DFT results

In the lab, AgI (Fm-3m) shows a bulk modulus of 26 GPa (B1, 298 K, high-pressure phase, extrapolated to zero pressure, Birch-Murnaghan fit with K0' assumed 5.4, high-pressure X-ray diffraction). Calculations on AgI (space group Fm-3m) with PBE+D3 yield a bulk elastic modulus of 38 GPa.

With DFT (LDA), we obtain for half-Heusler HfPtGe (space group F-43m) an average electron effective mass of 0.21 m_e.